Compound & Space group & System & Functional & Remark & Result \\
\hline
tetragonal LaAsO$_{4}$ & I4$_{1}$/a, tetragonal & - & r2SCAN meta-GGA & - & theoretical E$_{g}$ (direct) 4.95 eV \\
SrGe4O9 & P321 & (10-10) surface & r2SCAN meta-GGA & - & surface energy σ 1.15 J/m2 \\
tetragonal AlBa$_{3}$Te$_{4}$Br & I4/mcm, tetragonal & neutral Vac$_{\mathrm{Br}}$ & r2SCAN+rVV10 & - & vacancy-induced Δμ$_{tot}$ 1 Bohr magnetons \\
Zn3Mn4N8 & P3m1 & - & r2SCAN meta-GGA & the magnetic order is undecided & site magnetic moment (max.) 2.63 Bohr magnetons; saturation magnetic polarisation J$_{s}$ 0.75 T; magnitude of the spin polarisation of the Fermi-level density of states 92 %; energy advantage of parallel spin alignment over the best alternative arrangement 0.8 meV per magnetic atom \\
tetragonal sodium yttrium cobalt fluoride (NaYCo$_{6}$F$_{16}$) & I422, tetragonal & - & r2SCAN+U & - & volume 11.3 Å3/atom \\
tetragonal cesium lanthanum titanium oxide (Cs$_{2}$La$_{2}$Ti$_{3}$O$_{10}$) & I4/mmm, tetragonal & - & r2SCAN+U & - & volume 14.6 Å3/atom \\
hexagonal intermetallic Gd$_{25}$Rh$_{53}$ & P-6m2, hexagonal & - & r2SCAN meta-GGA & - & bulk modulus K 165 GPa \\
Mg2RhN2 & I4/mmm & (110) surface & r2SCAN meta-GGA & - & work function Φ 3.96 eV \\